DFT results

PBEsol predicts that Cr hopping between interstitial positions in alpha-quartz GeO2 [P3121, #152] (path: the lowest for long-range travel along one line, charge +3) (remark: a rival form or path lies close; not checked against measurements) has an activation volume for migration (positive when the barrier increases with pressure) of 5.6 Å³.